Calculated properties

At the r2SCAN level, the (100) surface plane of Ga<sub>2</sub>YZn<sub>2</sub> [P4/nmm, no. 129] (8.1 Å thick) shows a surface energy of 1.25 J/m².